{"compound": "gas-phase ion-pair formation e⁻ + Si(NEt2)2 → Si(NEt2)⁻ + NEt2⁺ (rearranged) + e⁻", "method": "ωB97M-V//ωB97X-D3(BJ)", "remark": "not checked against measurements; a ground state's spin is unsure", "thermochemical onset at 0 K [eV]": 8.56}
{"compound": "gas-phase dissociative ionization e⁻ + SiH3(dmp) → SiH2(dmp)⁺ + H + 2 e⁻", "system": "dmp: 3-dimethylaminopropyl", "method": "CCSD(T)//ωB97X-D3(BJ)", "remark": "not checked against measurements", "thermochemical onset at 0 K [eV]": 7.97}
{"compound": "gas-phase negative ion formation via e⁻ + GeCl₃I → GeCl₃⁻ + I", "method": "PBE0-D3(BJ)//ωB97X-D3(BJ)", "remark": "not checked against measurements", "thermochemical onset at 0 K [eV]": -1.22}
{"compound": "the gas-phase dissociative ionization e⁻ + (SiMe2O)3 → C5H15O3Si3 (SMILES C[Si]1O[Si](C)(C)O[Si](C)(C)O1) + CH3⁺ + 2 e⁻", "system": "parent molecule: hexamethylcyclotrisiloxane", "method": "r2SCAN-D4//ωB97X-D3(BJ)", "remark": "not checked against measurements", "thermochemical onset at 0 K [eV]": 13.92}
{"compound": "the gas-phase dissociative electron attachment e⁻ + YO(OH) → Y(OH) + O⁻", "method": "PBE0-D3(BJ)//ωB97X-D3(BJ)", "remark": "not checked against measurements", "thermochemical onset at 0 K [eV]": 4.79}
{"compound": "gas-phase dissociative electron attachment e⁻ + AlCl3(NCMe) → AlCl2(NCMe) + Cl⁻", "system": "NCMe: acetonitrile", "method": "PBE0-D3(BJ)//ωB97X-D3(BJ)", "remark": "not checked against measurements", "thermochemical onset at 0 K [eV]": 1.65}
{"compound": "gas-phase dissociative electron attachment e⁻ + SbH2(OEt) → SbH(OEt) + H⁻", "method": "PBE0-D3(BJ)//ωB97X-D3(BJ)", "remark": "not checked against measurements", "thermochemical onset at 0 K [eV]": 2.07}
{"compound": "gas-phase ion-pair formation e⁻ + In(NMe3) → In⁻ + NMe3⁺ + e⁻", "method": "B2GP-PLYP-D3(BJ)//ωB97X-D3(BJ)", "remark": "not checked against measurements; an atom's spin-orbit lowering may be too small", "thermochemical onset at 0 K [eV]": 7.93}
{"compound": "the gas-phase ion-pair formation e⁻ + i-C3F7OCH3 → i-C3F7⁻ + OCH3⁺ (rearranged) + e⁻", "system": "parent molecule: heptafluoroisopropyl methyl ether", "method": "ωB97M-V//ωB97X-D3(BJ)", "remark": "not checked against measurements", "thermochemical onset at 0 K [eV]": 8.49}
{"compound": "the gas-phase dissociative electron attachment e⁻ + BH2(NMe3) → BH(NMe3) + H⁻", "method": "B2GP-PLYP-D3(BJ)//ωB97X-D3(BJ)", "remark": "not checked against measurements; a ground state's spin is unsure", "thermochemical onset at 0 K [eV]": 3.64}
{"compound": "gas-phase ion-pair formation e⁻ + SiI(OMe)3 → SiI(OMe)2⁻ + OCH3⁺ (rearranged) + e⁻", "method": "B2GP-PLYP-D3(BJ)//ωB97X-D3(BJ)", "remark": "not checked against measurements", "thermochemical onset at 0 K [eV]": 9.98}
{"compound": "the gas-phase dissociative ionization e⁻ + SnCl2(NMe2) → SnCl(NMe2) + Cl⁺ + 2 e⁻", "method": "PBE0-D3(BJ)//ωB97X-D3(BJ)", "remark": "not checked against measurements", "thermochemical onset at 0 K [eV]": 15.27}
{"compound": "electron-impact fragmentation of MnI₃ gas into the cation MnI₂⁺ and the atomic anion I⁻", "method": "CCSD(T)//ωB97X-D3(BJ)", "remark": "not checked against measurements", "thermochemical onset at 0 K [eV]": 7.30}
{"compound": "gas-phase dissociative electron attachment e⁻ + PhCN → C7H4N (SMILES N#Cc1[c]cccc1) + H⁻", "system": "parent molecule: benzonitrile", "method": "PBE0-D3(BJ)//ωB97X-D3(BJ)", "remark": "not checked against measurements", "thermochemical onset at 0 K [eV]": 4.13}
{"compound": "the gas-phase dissociative electron attachment e⁻ + MoCl2(CO)2 → MoCl(CO)2 + Cl⁻", "method": "B2GP-PLYP-D3(BJ)//ωB97X-D3(BJ)", "remark": "not checked against measurements; a ground state's spin is unsure", "thermochemical onset at 0 K [eV]": 0.56}
{"compound": "gas-phase dissociative electron attachment e⁻ + n-C4F9 → C2F5 + C2F4⁻", "system": "parent molecule: nonafluorobutyl radical", "method": "PBE0-D3(BJ)//ωB97X-D3(BJ)", "remark": "not checked against measurements", "thermochemical onset at 0 K [eV]": 1.52}